InSbO4 [I41md] by r2SCAN -> ρ 6.78 g/cm³, formation energy ΔEcp relative to the most competing phases 39 meV per atom, cohesive energy per atom 4.40 eV/atom [experiment: InSbO4 (monoclinic): density = 6.89 g/cm³]
cubic Al(100)/hexagonal PbI2(0001) [4H polytype] interface by r2SCAN+rVV10 (remark: this method failed a lab check: work of separation) -> W_sep 0.241 J m-2